Simulation summary

SbVSe4 (P-6m2, no. 187) by PBE+D3(BJ) => formation energy from the elements -0.26 eV/atom
NbZrPb2O6 (P4/mmm, no. 123) by PBEsol (remark: doubtful) => formation energy from the elements -2.30 eV/atom
HgBa2B2O6 (R-3m, no. 166) by PBE => formation energy from the elements -2.24 eV/atom
Ti2SrSnO6 (Amm2, no. 38) by r²SCAN => formation energy from the elements -2.94 eV/atom
In4TeSe2S (R3m, no. 160) by PBE+D3(BJ) => formation energy from the elements -0.44 eV/atom
PtHfS4 (P2/m, no. 10) by PBE+D3(BJ) => formation energy from the elements -0.99 eV/atom
Pb3SiO (Pm-3m, no. 221) by PBEsol => formation energy from the elements -0.11 eV/atom
Ag5LaBa2Te6 (C2/m, no. 12) by MACE-MPA-0 (machine-learned potential) => formation energy from the elements -0.89 eV/atom
ordered In0.75Ga0.25S (I422, no. 97) by PBE (remark: doubtful: it includes the strain energy of another functional's geometry) => formation energy from the elements -0.41 eV/atom
Al4CuRu (I422, no. 97) by PBEsol (remark: doubtful: it includes the strain energy of another functional's geometry) => formation energy from the elements -0.31 eV/atom
Co6TiGe3Si3 (P6mm, no. 183) by PET-OMat-S (machine-learned potential) => formation energy from the elements -0.41 eV/atom
NbPbO3 (Pm-3m, no. 221) by r²SCAN (remark: doubtful: it includes the strain energy of another functional's geometry) => formation energy from the elements -2.22 eV/atom
Mg23Eu6Si (Fm-3m) by PBE+U => formation energy from the elements -0.09 eV/atom
Sn3Se2Te (P-3m1, no. 164) by rSCAN => formation energy from the elements -0.36 eV/atom
NbZr2CN2 (Imm2, no. 44) by PET-MAD-S 1.6 (machine-learned potential) => formation energy from the elements -1.48 eV/atom
CuRuTi2 (P4/mmm, no. 123) by optB86b-vdW (remark: doubtful: it includes the strain energy of another functional's geometry) => formation energy from the elements -0.39 eV/atom
Mn6RuPtO2 (P4/mmm) by PBEsol => formation energy from the elements -0.33 eV/atom
HfNbCN (P3m1) by LDA (remark: doubtful: it includes the strain energy of another functional's geometry) => formation energy from the elements -1.29 eV/atom
TlGaBi2O6 (P-6m2, no. 187) by PBE (remark: doubtful: it includes the strain energy of another functional's geometry) => formation energy from the elements -1.09 eV/atom
molybdenum monoarsenide (P63/mmc, no. 194) by LDA (remark: doubtful: it includes the strain energy of another functional's geometry) => formation energy from the elements -0.27 eV/atom
VSiC2 (P3m1, no. 156) by PET-OMat-S (machine-learned potential) => formation energy from the elements 0.01 eV/atom
Cr2LaCa3O8 (Amm2, no. 38) by PBE+U => formation energy from the elements -3.00 eV/atom
Sn2PbSi (P21/m) by optB86b-vdW (remark: doubtful: it includes the strain energy of another functional's geometry) => formation energy from the elements 0.23 eV/atom
PbSiP2 (P3m1, no. 156) by optB88-vdW => formation energy from the elements 0.05 eV/atom